First-principles data

Ge2CO6 (C222) by mBJ (remark: doubtful) → orientationally averaged effective hole mass (harmonic average) 4.463 mₑ